Computed values

HfZrAl3 (Cc), 2 + 2 superlattice | DFT-r2SCAN | average DOS within approximately ±0.4 eV of the Fermi level: 0.502 states/eV per atom
Al2PSb (R-3m) | WC | average DOS within approximately ±0.4 eV of the Fermi level: 0.366 states/eV per atom
HfMn2Co2Zn (Imm2), 1 + 1 superlattice | DFT (LDA) (remark: not the ground state) | average DOS within approximately ±0.4 eV of the Fermi level: 1.146 states/eV per atom | spin polarization near E_F: 9.14 % | maximum local spin moment: 0.900 Bohr magnetons
La2MgPb (Fm-3m) | DFT-HSE06 (remark: doubtful: the average over energy may be far from the value at the Fermi level itself, and can even change the other way) | average DOS within approximately ±0.4 eV of the Fermi level: 0.629 states/eV per atom
AgAu (Pm-3m), 1 + 1 superlattice | WC | average DOS within approximately ±0.4 eV of the Fermi level: 0.286 states/eV per atom
ZrWSe4 (Cm) | rVV10 | average DOS within approximately ±0.4 eV of the Fermi level: 0.573 states/eV per atom
ordered CaGa2Sn0.5Ge0.5 (Cmmm) | DFT (LDA) | average DOS within approximately ±0.4 eV of the Fermi level: 0.443 states/eV per atom
YbPd2Pt (P4/mmm) | DFT-PBEsol (remark: doubtful: two programs disagree under PBEsol) | average DOS within approximately ±0.4 eV of the Fermi level: 0.808 states/eV per atom
VMoC2 (P3m1), 4 + 4 superlattice | DFT-PBEsol | average DOS within approximately ±0.4 eV of the Fermi level: 0.604 states/eV per atom
OsCoSn4 (I422) | DFT-r2SCAN | average DOS within approximately ±0.4 eV of the Fermi level: 0.603 states/eV per atom
AlAg (P-6m2), 3 + 3 superlattice | rSCAN | average DOS within approximately ±0.4 eV of the Fermi level: 0.314 states/eV per atom
MoIrCo2 (Amm2) | DFT-r2SCAN | average DOS within approximately ±0.4 eV of the Fermi level: 0.654 states/eV per atom | spin polarization near E_F: -3.30 % | maximum local spin moment: 1.319 Bohr magnetons
LuSe2 (P4/nmm) | DFT-HSE06 | average DOS within approximately ±0.4 eV of the Fermi level: 0.115 states/eV per atom
TaSeS (R3m), 4 + 4 superlattice | SCAN+rVV10 | average DOS within approximately ±0.4 eV of the Fermi level: 0.619 states/eV per atom
TaNbNi3 (P2_1/m), 2 + 2 superlattice | MGGAC | average DOS within approximately ±0.4 eV of the Fermi level: 0.545 states/eV per atom
Ta2Al3 (C2/m) | LAK | average DOS within approximately ±0.4 eV of the Fermi level: 0.366 states/eV per atom